Simulation summary

TiWO5 in Pmn21, (100) surface, 3.8 Å film by revPBE => calculated bandgap 2.65 eV
Sc2YAlN4 in Pmmm by GGA-PBEsol => a-axis length 3.137 Å, unit cell dimension b 4.594 Å, unit-cell edge length c 6.293 Å, calculated density 4.795 g/cc, mean NN distance 2.173 Å, mean nearest-neighbour (NN) distance of aluminum for a coordination number of 6 2.165 Å
Ni2SiO4 in Fd-3m, Bi_Si defect, 1 in 4 by LDA (remark: doubtful: the moment doesn't fit the electron count, so bands are partly filled on this k-mesh) => total spin moment m_s of the cell 15.83 μ_B, maximum local spin moment 1.504 μ_B
Si3C in P3m1, P_C defect, 1 in 9 by GGA-PBEsol => a-axis length 3.434 Å, unit-cell edge length c 5.894 Å, mean dopant-site bond length (CN = 4) 2.332 Å, volume change per atom 3.807 %
Sn2SiGe3 (010) in Cm, 6.4 Å film, hydrogen-capped by GGA-PBEsol (remark: doubtful: it includes the strain energy of another functional's geometry) => surface formation energy with respect to the bulk and H2 molecules 0.355 J m-2
ordered MoS1.5Se0.5 in Pmm2, V_S^0 defect (site 2 of 3), 24-atom cell, from the pure elements by r2SCAN+D3(BJ) => defect formation enthalpy ΔH_f 3.30 eV
Au4In4SnSb3 in Amm2 by r²SCAN => E_form -0.12 eV atom⁻¹
ZnAlInSe4 in I-4 by r²SCAN => average volume per atom 25.7 Å^3/atom
RhAlO3 in P63/mmc, N substituting for O (4-fold site), 16.7% N by GGA-PBE (remark: doubtful: the moment doesn't fit the electron count, so bands are partly filled on this k-mesh) => total spin moment m_s of the cell 0.820 μ_B, maximum local spin moment 0.485 μ_B
ordered Sn0.5Ge0.5PbSe2 in P4/mmm by MACE-MPA-0 (machine-learned potential) => average volume per atom 27.9 Å^3/atom
β-tin Ge in I41/amd by GGA-PBEsol => density of states N(E) averaged over approximately E_F ± 0.4 eV 0.398 states/eV per atom
ordered AlAs0.125P0.875 in P3m1 by HSE06@PBE => calculated bandgap 2.54 eV
ZnCd2Hg3Te6 in P1 by MACE-MPA-0 (machine-learned potential) => bulk modulus B_0 35 GPa
TiTaSi4 (100) in C2/m, 20.4 Å film by r²SCAN => calculated bandgap 0.00 eV
Ge4Si3C in R3m, Sn substituting for Si (site 1 of 3), 1 in 12 by r²SCAN (remark: doubtful: it includes the strain energy of another functional's geometry) => energy of substitution -1.01 eV
α-quartz BeF2 (0001), 7.0 Å film by GGA-PBE => surface energy σ 0.77 J m-2